## Ge1 Ni3 Pt1 Si3 (Pm), uniaxial strain ε = +1.5% along [100]
SevenNet-l3i5 (machine-learned potential) results
energy relative to the unstrained cell: 0.842 meV/atom
uniaxial stress, positive in tension: 1.323 GPa